tetragonal RuMo₂Nb₃ (P4/mmm) / r2SCAN meta-GGA / ωp 5.62 eV / rms electron group velocity at EF 5.03 ×10⁵ m/s / ρ·λ 9.06 ×10⁻¹⁶ Ω m² / ωp,min 4.82 eV / maximum plasma energy ħω_p 5.98 eV / ρλ along the most favorable axis 8.23 ×10⁻¹⁶ Ω m²